Calculated properties

1. HfZr2Nb3N6 (Pm), neutral hydrogen in an interstitial position (H_{i}), 24-atom supercell: GGA-PBE D(E) averaged from about 0.4 eV below to about 0.4 eV above EF 0.285 states/eV per atom
2. Ti3Mo3Al11Ga (Cm), close pair: LDA (remark: doubtful: the cells may differ in a second way, such as a distortion that only some of them made, so their differences needn't come from the stated change) D(E) averaged from about 0.4 eV below to about 0.4 eV above EF 0.617 states/eV per atom